formula	system	functional	remark	adiabatic electron affinity EA_ad [eV]
gaseous CH2OCHO	-	ωB97M-V//ωB97X-D3(BJ)	not checked against measurements	0.79
gaseous CH2SiH3	name: silylmethyl radical	CCSD(T)//ωB97X-D3(BJ)	-	1.02
gaseous Si(iBu)F3	name: trifluoro(isobutyl)silane	PBE0-D3(BJ)//ωB97X-D3(BJ)	this method's mean absolute error is over its lab check's limit; the ion is at best metastable; a dipole-bound anion wouldn't show in this basis	-0.75
gaseous Si(nPr)F3	name: trifluoro(propyl)silane	r²SCAN-D4//ωB97X-D3(BJ)	this method's mean absolute error is over its lab check's limit; the ion is at best metastable; a dipole-bound anion wouldn't show in this basis	-0.73